DFT results

compound; case; method; remark; result
an isolated pair of neutral Ni and Kr atoms; lowest electronic state found, relative to the separate atoms; scalar-relativistic MP2; "not checked against measurements; far from CCSD(T), as second order isn't enough"; "E_int at R = 1.4 Å 13.81 eV; E_int at R = 1.5 Å 7.549 eV; E_int at R = 1.6 Å 3.636 eV; E_int at R = 1.8 Å 0.442 eV"
an isolated pair of neutral K and Ni atoms; lowest electronic state found, relative to the separate atoms; scalar-relativistic r2SCAN; not checked against measurements; "E_int at R = 1.8 Å 0.587 eV; E_int at R = 2 Å -0.047 eV; E_int at R = 2.2 Å -0.753 eV"
isolated neutral Kr–Tl atom pair; lowest electronic state found, relative to the separated-atom limit; scalar-relativistic PBE0; "not checked against measurements; lacks spin-orbit coupling, which matters here"; "E_int at R = 1.8 Å 12.80 eV; E_int at R = 2 Å 6.523 eV; E_int at R = 2.2 Å 3.338 eV; E_int at R = 2.4 Å 1.688 eV; E_int at R = 2.6 Å 0.831 eV; E_int at R = 2.8 Å 0.390 eV"
an isolated pair of neutral Pd and Ir atoms; lowest electronic state found, relative to the separate atoms; scalar-relativistic Hartree-Fock; not checked against measurements; "E_int at R = 0.4 Å 7942.0 eV; E_int at R = 0.45 Å 5497.9 eV; E_int at R = 0.5 Å 3908.0 eV; E_int at R = 0.6 Å 2129.5 eV; E_int at R = 0.7 Å 1222.2 eV; E_int at R = 0.8 Å 710.7 eV"